DFT results

Compound	Case	Functional	Remark	Hole conductivity effective mass (directional harmonic mean) [m0]
orthorhombic In2Ba2O5	under uniaxial strain of -1% in the [100] direction	DFT-PBEsol	doubtful	0.728